The removal of one surface atom as SiCl3(g) on (2×1)-reconstructed Si(100) carrying one H on every dimer atom and 3.4 adsorbed HCl/nm² (surface area of 1.18 nm² per cell) was studied in r2SCAN+rVV10 (remark: not checked against measurements; a rebuilt layer, which a real surface needn't reach; an upper bound), where its minimum removal energy over the sites sampled, any ligands coming from the surface equals 2.96 eV.